NaBaH<sub>3</sub> in Imma, no. 74 by r2SCAN => bulk elastic modulus 23 GPa
LaRh in Cmcm, no. 63 by PBE => formation energy from the elements -0.71 eV per atom; vs measured: formation enthalpy = -113 kJ/mol (298 K, high temperature calorimetry)
LaAsS in Pnma, no. 62 by PBE => net magnetic moment μ 0.00 μB/atom
HfNi<sub>3</sub>H<sub>4</sub> in R3m, no. 160 by r2SCAN => average volume per atom 8.0 A^3/atom
MgCrB<sub>4</sub> in P6/mmm, no. 191, non-spin-polarized by r2SCAN => formation energy from the elements -0.21 eV per atom
CsZnAsO4 in Pna21 by r2SCAN+rVV10 => net magnetic moment μ 0.00 μB/atom
CsV2OS2 in P4/mmm by r2SCAN+rVV10 => largest local moment 1.59 μB, spontaneous magnetization 0.00 T, unsigned degree of spin polarisation at E<sub>F</sub> 0.0 %, E(lowest non-FM order) − E(FM) -222 meV per magnetic atom
Sc<sub>2</sub>O(OH)<sub>2</sub>Br<sub>2</sub>·H<sub>2</sub>O in P-1, no. 2 by r2SCAN+rVV10 => average volume per atom 13.7 A^3/atom
K₃CeF₆ in P2₁/c by r2SCAN+U (remark: the magnetic order is undecided) => net magnetic moment μ 0.10 μB/atom
Sr<sub>2</sub>(HSO<sub>4</sub>)<sub>2</sub>(SO<sub>4</sub>) in C2/c, no. 15 by r2SCAN+rVV10 => calculated direct band gap 6.64 eV
K<sub>6</sub>CuSi<sub>2</sub>O<sub>8</sub> in P-1, no. 2 by r2SCAN => density ρ 2.78 g cm⁻³, energy relative to the most stable decomposition products -7 meV atom⁻¹, cohesive energy of the solid 4.60 eV per atom
AlU<sub>3</sub>O<sub>6</sub>(OH)<sub>6</sub> in R-3, no. 148 by r2SCAN => net magnetic moment μ 0.00 μB/atom
BeAl<sub>2</sub>O<sub>4</sub> in Fd-3m, no. 227 by r2SCAN => modulus of rigidity 167 GPa, Young modulus 402 GPa; vs measured: BeAl2O4 (Pnma): Young's modulus = 446 GPa; BeAl2O4 (olivine, Pnma): shear modulus = 158.58 GPa (298 K, Hill average from single-crystal constants, ultrasonic pulse)
La<sub>3</sub>Ni<sub>2</sub>B<sub>14</sub> in I4/mmm, no. 139 by r2SCAN => average volume per atom 10.8 A^3/atom
Na<sub>5</sub>TlSe<sub>4</sub> in I222, no. 23 by r2SCAN+rVV10 => net magnetic moment μ 0.00 μB/atom
Li<sub>3</sub>Ti<sub>4</sub>O<sub>9</sub> in P1, no. 1, non-spin-polarized by r2SCAN => density ρ 3.60 g cm⁻³, cohesive energy of the solid 6.05 eV per atom, total density of states (TDOS) at E<sub>F</sub> 0.097 per eV per atom